Co2Fe2Mn in Fmmm, ε_biax = -3% in the (001) plane
functional: DFT-PBE
d_max from Mn to its first coordination shell: 2.456 angstrom
out-of-plane strain normal to (001): 2.080 %

manganous iodide in C2/m, -0.8% uniaxial strain parallel to [010]
functional: rev-vdW-DF2
d_max from Mn to its first coordination shell: 2.901 angstrom
mean transverse strain ε_trans: 0.193 %

MnV3 in Cmmm, +1.2% uniaxial strain parallel to [001]
functional: DFT-PBE
d_max from Mn to its first coordination shell: 2.916 angstrom
mean transverse strain ε_trans: -0.409 %

CdMnTe2 in Cm, -1.5% uniaxial strain parallel to [100]
functional: DFT-PBEsol
d_max from Mn to its first coordination shell: 2.696 angstrom
mean transverse strain ε_trans: 0.517 %

LaMnSi2 in Cmcm, ε_biax = +1.2% in the (100) plane
functional: DFT-PBE
d_max from Mn to its first coordination shell: 2.411 angstrom
out-of-plane strain normal to (100): -0.978 %

CaMnO4Sn in Imma
functional: DFT-PBE
d_max from Mn to its first coordination shell: 2.320 angstrom

CoMnPd2 in Pmmm, +1% uniaxial strain parallel to [001]
functional: DFT-PBE
d_max from Mn to its first coordination shell: 2.771 angstrom
mean transverse strain ε_trans: -0.268 %

NbMnIrNi in Pmm2, +0.5% uniaxial strain along [100]
functional: DFT-PBEsol
d_max from Mn to its first coordination shell: 2.747 angstrom
mean transverse strain ε_trans: -0.114 %

Co2FeMnNi4 in C2/m, -3.6% uniaxial strain parallel to [001]
functional: DFT-PBEsol
d_max from Mn to its first coordination shell: 2.473 angstrom
mean transverse strain ε_trans: 1.018 %

FeMnNi2 in C2/m, +2% uniaxial strain parallel to [100]
functional: DFT-PBE
remark: not the ground state
d_max from Mn to its first coordination shell: 2.576 angstrom
mean transverse strain ε_trans: -0.334 %

β-manganese monoboride, +2% uniaxial strain parallel to [100]
functional: DFT-PBE
d_max from Mn to its first coordination shell: 2.219 angstrom
mean transverse strain ε_trans: -0.508 %

FeMnNi2P2 in Pmn21, ε_biax = +2% in the (001) plane
functional: DFT-PBEsol
d_max from Mn to its first coordination shell: 2.394 angstrom
out-of-plane strain normal to (001): -1.625 %

CoMnOS in Cm, -2% uniaxial strain parallel to [010]
functional: DFT-PBE
d_max from Mn to its first coordination shell: 2.081 angstrom
mean transverse strain ε_trans: 0.514 %

Mn5O8 in C2/m, ε_biax = +1% in the (001) plane
functional: DFT-PBEsol
remark: doubtful: this method may have relaxed the cell to another structure than the given one
d_max from Mn to its first coordination shell: 2.096 angstrom
out-of-plane strain normal to (001): -0.782 %

FMnO in Pnma
functional: rev-vdW-DF2
d_max from Mn to its first coordination shell: 2.104 angstrom

Fe2Mn2Ni3Pt in Amm2, +0.5% uniaxial strain parallel to [100]
functional: DFT-PBEsol
d_max from Mn to its first coordination shell: 2.659 angstrom
mean transverse strain ε_trans: -0.100 %

NbMnB4 in Pmmm, -1.5% uniaxial strain along [010]
functional: DFT-PBEsol
d_max from Mn to its first coordination shell: 2.337 angstrom
mean transverse strain ε_trans: 0.303 %

MnFe2 in Fmmm, -3% biaxial strain in the (001) plane
functional: DFT-PBEsol
d_max from Mn to its first coordination shell: 2.422 angstrom
out-of-plane strain normal to (001): 2.065 %

MnFe3Pt2Pd2 in Pmmm, -2.4% uniaxial strain along [100]
functional: DFT-PBEsol
d_max from Mn to its first coordination shell: 2.722 angstrom

Fe3Mn in Pmm2, ε_biax = +0.8% in the (010) plane
functional: DFT-PBEsol
d_max from Mn to its first coordination shell: 2.476 angstrom
out-of-plane strain normal to (010): -0.389 %

AlMnO3 in P-1, ε_biax = -1.2% in the (001) plane
functional: DFT-PBE
d_max from Mn to its first coordination shell: 2.168 angstrom
out-of-plane strain normal to (001): 0.857 %

FeMnNiPt in Pmm2
functional: DFT-PBE
d_max from Mn to its first coordination shell: 2.802 angstrom

RbVMnO6 in Imma
functional: DFT (LDA)
d_max from Mn to its first coordination shell: 1.776 angstrom

Mn3O4 in Fdd2, -1.6% uniaxial strain along [001]
functional: DFT-PBEsol
d_max from Mn to its first coordination shell: 1.989 angstrom
mean transverse strain ε_trans: 0.638 %